At the r²SCAN level, the (010) face of lisiguangite (BiCuPtS₃) (BiCuPtS₃-terminated, with BiCuPtS₃ beneath, from the bulk band edges) shows an ionization potential of 5.2 eV.

According to HSE06, the orthorhombic MgCd₂S₃(110) surface [Cmc2₁] (Cd₂S₂-terminated, with MgCdS₂ beneath, from the bulk band edges) has an ionization potential of 7.0 eV.

According to r²SCAN+U, the monoclinic MnVF₅(11-2) surface [C2/c] (terminated by 2 F, with F beneath, from the bulk band edges) has an ionization potential of 6.3 eV.

Measurements on the (110) surface of InAs (F-43m) find an ionisation energy of 5.31 eV (single crystal, (110) face, 2.5e+15 carriers per cm³, 300 K, photoelectric emission). At the HSE06 level, the InAs(110) surface (InAs-terminated, with InAs beneath, from the bulk band edges) shows an ionization potential of 5.2 eV.